Calculated properties

compound	space group	method	states at the Fermi level [per eV per atom]
Ga₆ZnZr	No. 65	r²SCAN	0.32
Al₂CuRh₂NiTi₂	No. 115	r²SCAN	0.41
RuUB₄	No. 65	r²SCAN	0.51
Ba6Pd2Ag	P-31m	r²SCAN	0.58